Calculated properties

Within r2SCAN with HSE06 band edges, V(Li) in K2LiAlP2 in Ibam (remark: further charges may be stable) is found to have a number of unpaired electrons (q = 0) of 1 and a number of unpaired electrons (q = -1) of 0.00.